HSE06 + spin-orbit coupling predicts that galena (PbS) (#225) has an electrical conductivity per relaxation time σ/τ of the undoped material at 300 K of 0.0060 ×10¹⁸ per Ω m s, an electrical conductivity per relaxation time σ/τ of the undoped material at 600 K of 0.26 ×10¹⁸ per Ω m s and an electrical conductivity per relaxation time σ/τ of the undoped material at 900 K of 1.2 ×10¹⁸ per Ω m s. r2SCAN + spin-orbit coupling gives CuZnGaSe₃ (#8) (remark: The undoped crystal's own electrons and holes change the coefficient by 10 μV/K or more up to 10¹⁸ per cm³ at 600 K and up to 10¹⁹ at 900 K, and the second set's often at heavier doping and lower temperature too. Those values, of which some even have their sign reversed, hang on the gap, and on giving electrons and holes the same relaxation time. r2SCAN usually makes a gap too narrow. HSE06 gives these bands a gap of 1.17 eV) an electrical conductivity per relaxation time σ/τ of the undoped material at 300 K of 0.00056 ×10¹⁸ per Ω m s, an electrical conductivity per relaxation time σ/τ of the undoped material at 600 K of 0.086 ×10¹⁸ per Ω m s and an electrical conductivity per relaxation time σ/τ of the undoped material at 900 K of 0.53 ×10¹⁸ per Ω m s. r2SCAN + spin-orbit coupling predicts that CuSnSeF (#129) (remark: The undoped crystal's own electrons and holes change the coefficient by 10 μV/K or more up to 10¹⁸ per cm³ at 600 K and up to 10¹⁹ at 900 K, and the second set's often at heavier doping and lower temperature too. Those values, of which some even have their sign reversed, hang on the gap, and on giving electrons and holes the same relaxation time. r2SCAN usually makes a gap too narrow. HSE06 gives these bands a gap of 1.23 eV) has an a-axis electrical conductivity per relaxation time σ/τ of the undoped material at 600 K of 0.015 ×10¹⁸ per Ω m s, an a-axis electrical conductivity per relaxation time σ/τ of the undoped material at 900 K of 0.32 ×10¹⁸ per Ω m s, an undoped electrical conductivity over relaxation time along the c axis at 600 K of 0.0087 ×10¹⁸ per Ω m s and an undoped electrical conductivity over relaxation time along the c axis at 900 K of 0.17 ×10¹⁸ per Ω m s. r2SCAN + spin-orbit coupling predicts that AgBiSnS3 (P21/m) (remark: The undoped crystal's own electrons and holes change the coefficient by 10 μV/K or more up to 10¹⁸ per cm³ at 900 K, and the second set's often at heavier doping and lower temperature too. Those values hang on the gap, and on giving electrons and holes the same relaxation time. r2SCAN usually makes a gap too narrow. HSE06 gives these bands a gap of 1.23 eV) has an electrical conductivity per relaxation time σ/τ of the undoped material at 600 K of 0.0011 ×10¹⁸ per Ω m s and an electrical conductivity per relaxation time σ/τ of the undoped material at 900 K of 0.041 ×10¹⁸ per Ω m s.